DFT results

Compound, Symmetry, measured, Theory, HISS-predicted energy gap [eV], "Computed smallest vertical gap relative to the band gap E_g, both from HISS [eV]"
chalcopyrite AIS, -, band gap = 1.9 eV (chalcopyrite), HISS, 1.94, 0.00
Bi2InAlSe6, R3m, -, HISS, 1.29, 0.07
Zr(SO4)2, P-3m1, -, HISS, 6.50, 0.04
KGa2I2Br5, P1, -, HISS, 4.59, 0.04
Zr(SeO3)F2, Pnma, -, HISS, 6.23, 0.00
Ag2Cd5In4Se12, I222, -, HISS, 1.75, 0.00
cubic barium tin oxide, Pm-3m, band gap = 3.0 eV, HISS, 3.60, 0.41